bare Ir(111), band of the symmetric Co-C stretch of CH bonded to two C and Co (one mode per cell) at the reacting site after the step CoCp(CO)2 → Co(C5H5)(CO)* + CO*, 1.0 nm² cell by r²SCAN+rVV10 (remark: the product may have lower forms) -> mean bond distance of the stretching bonds 2.063 Å, k_∥ (Cartesian, interatomic, along the bond) 5.3 eV/Å², contribution of the assigned motion to the band 47 %
Si(110), with one H on each top Si atom, etch step (*Si)(*SiH)SiBr2 + HBr(g) → (*Si)SiBr3 + *SiH2 (HBr breaking the Si-Si chain bond; once the site has reacted with 1 HBr), 1.25 nm² cell by HSE06-D3(BJ)//r²SCAN+rVV10 (remark: its k-points omit Γ, so the gap may be too wide) -> calculated electronic band gap of the thin slab prior to the step, with surface states included 2.43 eV, energy of the highest occupied state of the initial slab, referenced to vacuum -5.82 eV, vacuum-aligned LUMO level of the starting slab -3.39 eV, calculated HOMO–LUMO gap of the thin slab at the transition state, including surface states 1.92 eV, calculated thin-slab energy gap with the products still on the surface, taking surface states into account 1.73 eV
amorphous In-Ga-Zn-O (In:Ga:Zn = 4:2:3), Zn atom (neighbours O at 1.94, 1.94 and 2.06 Å; H at 1.58 Å; nearest metal Zn at 2.87 Å; 1.58 Å from the defect) at interstitial H (charge -1; as H on metal; nearest metals Zn at 1.6 Å, In at 2.0 Å, Zn at 2.7 Å, Zn at 2.8 Å and Zn at 3.1 Å) by LAK on r²SCAN geometries (remark: such values missed their lab check; a learned potential made the glass; usually not the lowest form at this charge; includes a lasting rearrangement of the glass; the sign means little, as η is near 1) -> ⁶⁷Zn NMR quadrupolar coupling parameter C_Q -15.7 MHz, electric field gradient asymmetry parameter 0.97
orthorhombic rhodium silicide RhSi (Pnma), Al at an interstitial site by RPBE on r²SCAN geometries (remark: not checked against measurements; it pushes an atom of Si off its site) -> solution energy of Al relative to bulk Al 1.81 eV
F/Si₀.₅Ge₀.₅(100)-(2×1) at a coverage of one F on each dimer atom, etch step F2(g) → F (on a further Ge) + F (on the site's neighbour Si and a further Ge), with the surface's Si-Ge parted (the first reaction of F2 near the Si-Si back bond of (*Si)2SiF2; once the site has reacted with 1 F2), near the site: one Si that starts bonded to Si at 2.33, Ge at 2.39, Ge at 2.39 and Ge at 2.40 Å, 1.22 nm² cell by HSE06-D3(BJ)//r²SCAN+rVV10 (remark: r2SCAN+rVV10 missed its lab check on barriers; another bond may react more easily; one random arrangement of the alloy) -> activation barrier relative to the adsorbed reactants 0.11 eV, ΔE‡ measured from the separated reactants 0.11 eV, reverse barrier height 4.68 eV, overall E_a (max. rise from any state to a later state) 0.11 eV
amorphous InGaZnO4 of low density (4.75 g/cm³), O atom (bonded to 1 Ga and 2 Zn; 2.67 Å from the defect) at an O vacancy holding two H (charge 0; as two H on metals; the missing O was bonded to 1 In and 3 Zn; nearest metals Zn at 1.8 Å, In at 1.9 Å, Zn at 2.0 Å, Zn at 3.2 Å and Zn at 3.2 Å) by LAK on r²SCAN geometries (remark: such values missed their lab check; a learned potential made the glass; includes a lasting rearrangement of the glass) -> ¹⁷O QCC (C_Q) 4.92 MHz
α-In₂Se₃-structured In₂S₃ bilayer, face to face through the fourfold sides, AcBbA BcCaB → AcBbA CaAbC sliding, under a vertical pressure of 1 GPa, sites lettered from the bottom, anions in capitals by r²SCAN+rVV10 (remark: not checked against measurements; a layer's own planes slip at some shifts, so it may keep its form only by symmetry) -> a (fixed at the monolayer value) 3.868 Å, shift in the vacuum electrostatic potential step, Δ(V_above − V_below) -47.4 mV, 2D ferroelectric polarization (half the magnitude of the out-of-plane dipole change per area on switching) 0.210 pC/m, maximum lateral force per unit area during interlayer sliding 548 MPa
H₂/θ-CuAl₂(001) (Al termination, H precoverage 21.9 nm⁻²), 1.46 nm² cell by rev-vdW-DF2 (remark: this method missed its lab check on clean surfaces; a stray imaginary mode, so a lower structure may lie near) -> adsorption energy E_ads (negative = bound) -0.04 eV, ΔE_ads relative to the clean surface (positive = weaker adsorption) 0.01 eV
Ru(Me-amd)2(CO)2 adsorbed on Ru(0001) precovered with 10.1 H per nm², 1.59 nm² cell, Me-amd: N,N'-dimethylacetamidinate by rev-vdW-DF2 (remark: this method missed its lab check on clean surfaces; the search may have missed a lower arrangement of the layer) -> adsorption energy E_ads (negative = bound) -3.63 eV, ΔE_ads relative to the clean surface (positive = weaker adsorption) 1.09 eV
a single Zn adatom on monolayer MoTe2 by rev-vdW-DF2 (remark: the same calculation in r2SCAN+rVV10 missed its lab check on metal adatoms) -> E_b of the adatom relative to the free atom (negative = bound) -0.159 eV
α-cristobalite SiO2(101) with 2.4 OSiMe3 and 2.4 OH per nm², N atom (in a molecule with no bond to the surface; bonded to 2 H and C; accepting an H bond from O) of intact adsorbed BuNH2, coverage 0.61 per nm² by PBEsol ΔSCF on r²SCAN+rVV10 geometries (remark: not checked against measurements; one of several forms of this termination) -> core-level N 1s binding-energy shift (relative to N bonded to 2 H and C in gaseous BuNH2) -0.68 eV
Pd adatom on single-layer 1T-SnS₂, unreacted with the surface by rev-vdW-DF2 (remark: the same calculation in r2SCAN+rVV10 missed its lab check) -> energy required to remove the adatom from the surface to vacuum as a free atom 3.41 eV
LaAlO₃ glass, reaction Al-O + HCl → Al-Cl + H-O of one molecule with one Al-O bond, at one 1.79 Å bond picked as typical, with the attacked Al bonded to 4 O, and the leaving O to 2 Al and 1 La at angles of 93° and 126° to the bond, before the molecule comes by r²SCAN+rVV10 (remark: a learned potential made the glass) -> Bader charge on the attacked Al atom 2.47 e, net atomic charge of the leaving O from Bader analysis -1.63 e
monoclinic HfO₂ (P2₁/c), Cu–Ba complex (Cuᵢ–Ba_Hf), charge 0, spin 1/2, about C1 symmetry, nucleus: Hf with 7 O at 2.06 to 2.22 Å and 1 Cu at 2.55 Å, 2.55 Å from the atom with the most spin by PBEsol on HSE06 geometries (remark: hardly checked against measurements for such a metal; the isotropic part lacks core polarization) -> isotropic component of the ¹⁷⁷Hf hyperfine tensor -5.50 MHz, dipolar ¹⁷⁷Hf hyperfine coupling constant T (A∥ = a_iso + 2T) -0.21 MHz
hydroxylated (0001) surface of wurtzite ZnO with 5.6 bridging OH groups per nm², band of the Mo-O stretch of OH bonded to Mo and Zn (mixed with the skeletal bend at Zn bonded to four O; one mode per cell) at the reacting site after the step O-H* + MoO2Cl2 → O-MoO2Cl* + HCl, 1.1 nm² cell by r²SCAN+rVV10 (remark: the slab has an unscreened polarization field; the product may have lower forms) -> mean bond distance of the stretching bonds 2.041 Å, k_∥ (Cartesian, interatomic, along the bond) 8.6 eV/Å², contribution of the assigned motion to the band 58 %
4H-SiC (P63mc), F on C's site next to Ge on Si's site, 4H polytype, charge 0, spin 1/2, on the hexagonal site of Si and the quasi-cubic site of C, about C1 symmetry by DD-PBE0 on HSE06 geometries -> total spin population on the C atoms 0.27 electrons, total spin population on the F atoms 0.02 electrons, total spin population on the Ge atoms 0.01 electrons, total spin population on the Si atoms 0.70 electrons